HSE06 gives vanadium incorporated on the B sublattice in cubic BN [F-43m] (charge +1, spin 1/2, about D2d symmetry, nucleus: B with 4 N at 1.54 to 1.57 Å, 2.62 Å from the atom with the most spin, mean of 4 alike) (remark: in a test radical the isotropic part was over 25% off the all-electron value) a principal ¹¹B hyperfine value (smallest in size) of -1.14 MHz, a principal ¹¹B hyperfine value (middle in size) of -1.58 MHz, a principal ¹¹B hyperfine value (largest in size) of 2.52 MHz and a core-polarization part of the isotropic ¹¹B hyperfine coupling of 0.02 MHz.

B2GP-PLYP-D3(BJ)//ωB97X-D3(BJ) predicts that the gas-phase dissociative electron attachment e⁻ + Co(CO)(NO)(NMe3) → Co(NO)(NMe3)⁻ (as loosely held pieces) + CO (remark: not checked against measurements; another form is lower in this method) has a thermochemical threshold energy at 0 K of 1.60 eV.

vdW-DF2 gives SiH3(NiPr2) on the unpassivated, Ti-terminated (111) surface of TiN (coverage 1.08 per nm², reacted: split into SiC6H14N (on Ti) and 3 × H (on Ti), 2 Si-H and 1 C-H bonds opened) (remark: the same calculation in r2SCAN+rVV10 missed its lab check; other products may be lower) a reactive adsorption energy from the gas (negative if exothermic) of -4.44 eV.

transition-state theory on r2SCAN+rVV10 gives a Sn adatom on Ir(100) (remark: this method missed its lab check on barriers) a rate per path of hopping in the easiest direction (25 °C) of 0.90 s⁻¹, a rate per path of hopping in the easiest direction (100 °C) of 290 s⁻¹, a rate per path of hopping in the easiest direction (250 °C) of 200000 s⁻¹ and a rate per path of hopping in the easiest direction (400 °C) of 7.8e+06 s⁻¹.

r2SCAN gives a Zn atom (bonded to 5 O and 1 H; to 4 O without the defect; 2.13 Å from the defect) at an O vacancy with one H 4.0 Å away (charge -1; as H on metal; the missing O was bonded to 4 Zn; the metals nearest to the vacant site are In at 1.9 Å, Zn at 2.0 Å, Zn at 2.0 Å, Zn at 2.0 Å and In at 3.2 Å) in amorphous In-Zn-O with In:Zn = 1:5 (remark: such values missed their lab check; a learned potential made the glass; it may ionize in a larger cell; metals trap two of the electrons, and in HSE06 such forms are almost never as stable as charge +1) a quadrupole coupling C_Q of ⁶⁷Zn of -17.3 MHz and a field-gradient asymmetry η of 0.86.

ωB97M-V//ωB97X-D3(BJ) gives gaseous AlMe2(NC4H8) (name: dimethyl(pyrrolidino)aluminium) (remark: the ion is at best metastable) a root-mean-square radius of the extra electron's orbital in the relaxed anion of 2.8 Å.

r2SCAN on r2SCAN+rVV10 geometries predicts that the reaction S-S + NH3 → S-NH2 + H-S of one molecule with one S-S bond in glassy GeS2 (for the bond with the lowest-lying transition state identified) (remark: barely checked against measurements; a learned potential made the glass; probably about 0.2 eV too low, to judge by coupled cluster on molecules; includes the molecule's move from another atom, where it may react more easily) has an activation barrier (from the molecule's lowest state beside the bond) of 2.01 eV.

CCSD(T)//ωB97X-D3(BJ) predicts that the gas-phase dissociative ionization e⁻ + SnMe3(NHMe) → SnMe2(NHMe)⁺ + CH3 + 2 e⁻ (remark: not checked against measurements) has a thermochemical threshold energy at 0 K of 8.92 eV.

r2SCAN+rVV10 predicts that SiMe3(NMe2) adsorbed on fluorinated MgO(111), with 13.1 bridging F per nm² (molecularly adsorbed at 1.09 per nm²) (remark: not checked against measurements) has an adsorption energy (negative if bound) of -0.44 eV.

ωB97M-V/SMD//B3LYP-D4 with 12 explicit outer waters predicts that [MoO(C3H2O4)(H2O)3] dissolved in water (octahedral, singlet, ligand bound by 2 carboxyl O; ligand, in any protonation state: malonate) has a total intrinsic atomic orbital charge on the outer waters of 0.21 e.

r2SCAN ΔSCF on r2SCAN+rVV10 geometries predicts that an F atom (in C4F6; bonded to C; F-C 1.34 Å; one of 3 alike) of reacted hexafluorobutadiene (rearranged) on bare TiO2 anatase (101) surface (0.86 nm⁻² coverage) (remark: its lab check passed, but had no case like this; other products may be lower) has a core-level F 1s binding energy (from the vacuum level of the adsorbate-free surface, calibrated to one measured line) of 693.49 eV.

LDA on r2SCAN+rVV10 geometries predicts that a shorted capacitor of wurtzite GaN (0001) between LaO-ended LaNiO3(001) electrodes (8 cation planes thick, cubic perovskite LaNiO3 strained to fit the film, single domain) (remark: the same calculation in r2SCAN+rVV10 missed its lab check; an electrode reconstructed; an interface reacted; includes any change in the interface's bonding) has a change in the electron barrier on polarization switching (pointing away from the electrode minus toward it) of 0.91 eV.